Computed values

CoNiGeSi [Pmn2_1] (uniaxially strained by +2.4% along [010]) was studied in PBEsol, where its DOS within ~0.2 eV of EF equals 0.367 states/eV per atom.
Within r2SCAN, Sn4PbSi3 [Pmm2] (remark: doubtful) is found to have a DOS within ~0.2 eV of EF of 0.078 states/eV per atom.